1. Ru_6/SiO2(101) (α-cristobalite, 4.9 NH2 nm⁻²), lowest form found, unreacted with the surface: PBEsol (remark: the same calculation in r2SCAN+rVV10 missed its lab check; may include a change of the surface itself; an atom lies within the surface; includes the cost of raising sunken adatoms to the surface; the surface is metastable, as it has a lower form) binding energy per atom relative to isolated adatoms (positive = bound) 1.64 eV, reaction energy for cluster(N) → cluster(N−1) + isolated adatom, all adsorbed 2.82 eV
2. 2-atom Sn cluster on TiN(111) capped by 1 ML NH occupying the N sites of the following layer, lowest form found, unreacted with the surface: r²SCAN+rVV10 (remark: this method missed its lab check; an idealized termination) binding energy per atom relative to isolated adatoms (positive = bound) -0.27 eV, reaction energy for cluster(N) → cluster(N−1) + isolated adatom, all adsorbed -0.55 eV, E_bind per atom, free-atom reference (positive = stable) 2.19 eV
3. In_3 on H-terminated Si(100)-(2×1), one H per dimer atom, lowest form found, unreacted with the surface: r²SCAN+rVV10 (remark: this method missed its lab check; rests on an intact structure that is metastable against reacting with the surface; the flat form isn't level) binding energy per atom relative to isolated adatoms (positive = bound) 0.42 eV, reaction energy for cluster(N) → cluster(N−1) + isolated adatom, all adsorbed 0.70 eV, E_bind per atom, free-atom reference (positive = stable) 1.51 eV
4. 3-atom Ru cluster on Ru(0001), with a full layer of H in fcc hollows, lowest form found, including any reaction with the surface: RPBE (remark: the same calculation in r2SCAN+rVV10 missed its lab check; it reacts with the surface, and a lower structure may well be missing) binding energy per atom relative to isolated adatoms (positive = bound) 1.26 eV, formation energy per metal atom (reference: bulk metal) 1.37 eV, E_bind per atom, free-atom reference (positive = stable) 4.61 eV